First-principles data

TaSiC2 [P63mc]; PET-MAD-S 1.6 (machine-learned potential); cell volume per atom 12.3 Å^3/atom